DFT results

## Ta at the Σ5 (001) twist grain boundary in fcc Ir, one solute atom per 0.74 nm²
r²SCAN results
remark: not checked against measurements
energy change on moving the solute from a substitutional site in bulk Ir to its most stable site on either fracture surface: -0.38 eV